Computed values

1. FeNiSi₂ (#31), (001)-plane biaxial strain: -1.5%: DFT (PBEsol) d_max from Si to its first coordination shell 2.545 Å, strain perpendicular to the (001) plane 1.274 %